Computed values

r2SCAN meta-GGA run on SnGeSeTe [Pmmm], at 2 GPa finished: longest distance from Sn to its first shell of neighbours = 2.973 Å, change in volume = -3.432 %